{"compound": "Sr3AlO", "space_group": "Pm-3m, no. 221", "method": "LDA", "Poisson's ratio (Hill)": 0.297, "polycrystalline longitudinal sound velocity [km s⁻¹]": 4.432, "transverse elastic wave velocity in the polycrystal [km s⁻¹]": 2.383, "Debye temperature (elastic) [K]": 268.3}
{"compound": "NbRuAs", "space_group": "F-43m, no. 216", "method": "LDA", "Poisson's ratio (Hill)": 0.345, "polycrystalline longitudinal sound velocity [km s⁻¹]": 5.896, "transverse elastic wave velocity in the polycrystal [km s⁻¹]": 2.868, "Debye temperature (elastic) [K]": 375.0}
{"compound": "SrThF6", "space_group": "Fm-3m, no. 225", "method": "HISS", "Poisson's ratio (Hill)": 0.339}
{"compound": "LaY2In", "space_group": "Pmm2", "method": "PBEsol", "Poisson's ratio (Hill)": 0.283, "polycrystalline longitudinal sound velocity [km s⁻¹]": 3.481, "transverse elastic wave velocity in the polycrystal [km s⁻¹]": 1.914, "Debye temperature (elastic) [K]": 206.3}